First-principles data

According to DD-PBE0 on HSE06 geometries, a defect pair of boron on the nitrogen site and substitutional beryllium on the boron site in hexagonal BN (at the measured lattice, charge 0, spin 1/2, about Cs symmetry, nucleus: B with 2 N at 1.41 to 1.47 Å and 1 B at 1.59 Å, 1.59 Å from the atom with the most spin, mean of 2 alike) has an isotropic ¹¹B hyperfine coupling constant of -22.7 MHz, an A_dip(¹¹B) (A∥ = A_iso + 2A_dip) of 3.39 MHz, a boron-11 quadrupole coupling constant (QCC) of 4.09 MHz and a net unpaired spin inside the atomic Voronoi polyhedron of 0.058 electrons.